Formula, Case, Theory, Remark, Result
a-In–Ga–Zn–O with cation ratio In:Ga:Zn = 2:1:1, "O atom (bonded to 2 In and 2 Zn; 2.49 Å from the defect) at an O vacancy holding one H (charge -1; as H on metal; the missing O was bonded to 1 In, 1 Ga and 2 Zn; nearest metals In at 1.8 Å, Zn at 2.0 Å, Zn at 2.3 Å, Ga at 2.7 Å and Ga at 3.5 Å)", r2SCAN, "such values missed their lab check; a learned potential made the glass; it may ionize in a larger cell; metals trap two of the electrons, and in HSE06 such forms are almost never as stable as charge +1", C_Q (e²qQ/h) of ¹⁷O -1.63 MHz; η (EFG) 0.73
a-InZnO (In:Zn = 1:3), "O atom (bonded to 2 In and 2 Zn; 2.82 Å from the defect) at an O vacancy holding one H (charge -1; as H on metal; the missing O was bonded to 3 In and 1 Zn; nearest metals In at 1.7 Å, Zn at 2.0 Å, Zn at 2.2 Å, Zn at 2.7 Å and Zn at 3.0 Å)", r2SCAN, "such values missed their lab check; a learned potential made the glass; it may ionize in a larger cell; metals trap two of the electrons, and in HSE06 such forms are almost never as stable as charge +1", C_Q (e²qQ/h) of ¹⁷O 1.90 MHz; η (EFG) 0.86
a-InGaZnO4 (cooling rate 3 K/ps), "O atom (bonded to 2 In, 1 Ga and 1 Zn; 3.94 Å from the defect) at an O vacancy holding one H (charge +1; as H on metal; the missing O was bonded to 2 Ga and 1 Zn; nearest metals Ga at 1.8 Å, Ga at 2.0 Å, Zn at 2.7 Å, Zn at 2.9 Å and Zn at 3.2 Å)", HSE06 on r2SCAN geometries, "such values missed their lab check; a learned potential made the glass; the sign means little, as η is near 1", C_Q (e²qQ/h) of ¹⁷O 2.57 MHz
glassy In2O3, "O atom (bonded to 4 In at 2.09 to 2.31 Å) (the higher in coupling of 2 such), defect-free, quenched sample 3", LAK on r2SCAN geometries, such values missed their lab check; a learned potential made the glass, C_Q (e²qQ/h) of ¹⁷O 2.85 MHz
a-In–Ga–Zn–O with cation ratio In:Ga:Zn = 4:2:3, "O atom (bonded to 2 In and 2 Zn; 2.79 Å from the defect) at an O vacancy holding one H (charge +1; as H on metal; the missing O was bonded to 1 In, 1 Ga and 2 Zn; nearest metals Zn at 1.8 Å, Zn at 2.1 Å, In at 2.5 Å, Ga at 2.9 Å and Zn at 3.4 Å)", LAK on r2SCAN geometries, such values missed their lab check; a learned potential made the glass, C_Q (e²qQ/h) of ¹⁷O 2.99 MHz
amorphous In-Zn oxide (In:Zn = 5:1), "O atom (bonded to 4 In and 1 Zn; 2.87 Å from the defect) at interstitial H (charge -1; as H on metal; nearest metals In at 1.9 Å, In at 1.9 Å, Zn at 2.8 Å, Zn at 2.9 Å and In at 3.1 Å)", HSE06 on r2SCAN geometries, such values missed their lab check; a learned potential made the glass; usually not the lowest form at this charge; includes a lasting rearrangement of the glass, C_Q (e²qQ/h) of ¹⁷O 1.60 MHz
a-InGaO (In:Ga = 1:1), "O atom (bonded to 3 In and 1 Ga; 3.83 Å from the defect) at an O vacancy holding two H (charge 0; as two H on metals; the missing O was bonded to 1 In and 2 Ga; nearest metals Ga at 1.9 Å, Ga at 2.0 Å, In at 2.2 Å, In at 3.5 Å and Ga at 3.7 Å)", HSE06 on r2SCAN geometries, "such values missed their lab check; a learned potential made the glass; the sign means little, as η is near 1", C_Q (e²qQ/h) of ¹⁷O 2.44 MHz
amorphous Ga-Zn oxide (Ga:Zn = 1:5), "O atom (bonded to 4 Zn at 1.97 to 2.09 Å), defect-free, quenched sample 1", r2SCAN, such values missed their lab check; a learned potential made the glass, C_Q (e²qQ/h) of ¹⁷O 1.42 MHz; η (EFG) 0.20